| Crystal | System | Method | Remark | Result |
|---|---|---|---|---|
| surface Pd vacancy on Pd-terminated Pd<sub>2</sub>Si(11-20) (Fe<sub>2</sub>P structure) | ideal cut, lowest-energy termination | RPBE | the same calculation in r2SCAN missed its lab check on pure metals' adatoms; this ideal face wouldn't be stable in equilibrium; the crystal distorts easily, so it may depend on the cell | migration barrier (along [001]) 0.95 eV |
| a-SiO<sub>2</sub> with a surface OH coverage of 4.1 per nm² | reaction [C2H2N3]* + HfCp(NMe2)3 → NMe2* + [C2H2N3]Hf(C5H5)(NMe2)2 (HfCp(NMe2)3 = (cyclopentadienyl)tris(dimethylamido)hafnium) at a full inhibitor layer of 1,2,4-triazole (bound by triazole + OH* → C2H2N3* + H2O; 3.4 per nm²), 1.45 nm² cell | optB88-vdW//r2SCAN+rVV10 | not checked against measurements; a higher saddle may lie on the way; an unconfirmed saddle; one patch of a glass that a learned potential made; the slab has a lower form | transition-state energy (relative to the separated reactants) -0.81 eV; activation barrier (from the adsorbed state) 0.34 eV |
| H + I system (two neutral atoms in free space) | lowest electronic state found, head-on collision, by centre-of-mass energy | scalar-relativistic LDA | not checked against measurements | distance of closest approach (at 1 eV) 1.140 Å; distance of closest approach (at 3 eV) 1.083 Å; distance of closest approach (at 10 eV) 0.956 Å; distance of closest approach (at 30 eV) 0.776 Å; distance of closest approach (at 100 eV) 0.543 Å; distance of closest approach (at 300 eV) 0.3611 Å |
| Ru + Sn system (two neutral atoms in free space) | lowest electronic state found, spin-unrestricted | scalar-relativistic Hartree-Fock | unlike r2SCAN's | net number of unpaired spins (0.45 Å apart) 6; net number of unpaired spins (0.6 Å apart) 0.00; net number of unpaired spins (1.3 Å apart) 2; net number of unpaired spins (1.4 Å apart) 2; net number of unpaired spins (1.5 Å apart) 4; net number of unpaired spins (1.6 Å apart) 2 |
| Al(CH<sub>3</sub>)<sub>2</sub> surface species on an Al<sub>3</sub>Ti(110) slab with aluminum termination | - | optB88-vdW//rev-vdW-DF2 | the same calculation in rev-vdW-DF2 missed its lab check; some starts fell apart, so it may be short-lived | formation energy (against Al(s), CH4(g) and H2(g)) 0.34 eV |
| reaction Zr(CH3NCH2)(N(CH3)2)* → Zr(N(CH3)2)* + CH3NCH2* on Si-terminated ZrSi2(021) (axes c < a < b) | - | r2SCAN+rVV10//rev-vdW-DF2 | this method puts whole depositions too far uphill | reaction energy (each species adsorbed separately) 0.09 eV |
| Br-covered Cu(100) at a coverage of 15.8 Br atoms/nm², starting from the clean surface | reaction HBr(g) → Br(surface) + 1/2 H2(g), 1.01 nm² cell | rev-vdW-DF2//r2SCAN+rVV10 | r2SCAN+rVV10 missed its lab check; a rebuilt layer, which a real surface needn't reach | mean reaction energy (from zero up to this coverage) -0.74 eV |
| an isolated pair of neutral O and Cs atoms | lowest electronic state found, head-on collision, by centre-of-mass energy | scalar-relativistic CCSD(T) | not checked against measurements | distance of closest approach (at 1000 eV) 0.4773 Å; distance of closest approach (at 3000 eV) 0.3109 Å |